First-principles data

V_O near the SiO<sub>2</sub>/4H-SiC(1-100) interface, 0.3 Å into the amorphous SiO2 from interface 2, at a site bonded to 2 Si / r2SCAN (remark: one site in one model; shallow levels aren't counted) / stable charge across the gap of 4H-SiC 0.00 e